First-principles data

With r2SCAN+rVV10, we obtain for La3Te5 (P6_3/mcm, no. 193) an interband ε2 (3 eV) of 14 and an interband ε2 (5 eV) of 10.

With r2SCAN, we obtain for Nd2Zn3Ge6 (Cmcm) an interband ε2 (0.5 eV) of 43, an interband ε2 (0.75 eV) of 23, an interband ε2 (1 eV) of 24, an interband ε2 (1.25 eV) of 27, an interband ε2 (1.5 eV) of 29 and an interband ε2 (2 eV) of 25.

With r2SCAN, we obtain for LiRhSn4 (I4/mcm) an electrons per atom (filled shells, Rh 4d) of 8.4, a band centre from the Fermi level (filled shells, Rh 4d) of -2.97 eV, an electrons per atom (filled shells, Sn 5s) of 1.5, a band centre from the Fermi level (filled shells, Sn 5s) of -7.29 eV, an electrons per atom (filled shells, Sn 5p) of 2.6 and a band centre from the Fermi level (filled shells, Sn 5p) of -3.47 eV.

Calculations on InTa3Se6 (P6_3/mcm, no. 193) with r2SCAN+rVV10 yield a bulk modulus of 33 GPa.